MnPdO4 in P21/c; HSE06; theoretical direct band gap: 1.52 eV
ordered Mg0.25Cd0.75Se in P-43m; HSE06+D3; theoretical direct band gap: 2.12 eV; theoretical band gap including spin-orbit coupling: 1.98 eV; crystal density: 5.20 g/cc; energy above the lowest-energy combination of other phases: 25 meV atom⁻¹
NaInO2 in R-3m; r2SCAN; theoretical direct band gap: 2.77 eV; vs lab value: band gap 3.9 eV (powder)
BiSbTe3 in P2/m; r²SCAN+rVV10; theoretical direct band gap: 0.47 eV
Zn2La2O5 in Pnma; HSE06; theoretical direct band gap: 3.40 eV; theoretical band gap including spin-orbit coupling: 3.40 eV
inverse perovskite SnCa3O; HSE06; theoretical direct band gap: 0.38 eV; theoretical band gap including spin-orbit coupling: 0.24 eV; crystal density: 3.76 g/cc; energy above the lowest-energy combination of other phases: -49 meV atom⁻¹
Li4GaTiSi2O12P in Cc; r2SCAN; theoretical direct band gap: 3.44 eV
SnHfSrBaO6 in F-43m; HSE06; theoretical direct band gap: 5.81 eV
GdLiP4O12 in C2/c; HSE06; theoretical direct band gap: 8.10 eV
PbTl2SiTe4 in I-42m; HSE06; theoretical direct band gap: 1.18 eV; theoretical band gap including spin-orbit coupling: 0.53 eV
KGe3AsP2 in Pnma; HSE06; theoretical direct band gap: 1.62 eV
CrGaO3 in C2/c; HSE06; theoretical direct band gap: 4.76 eV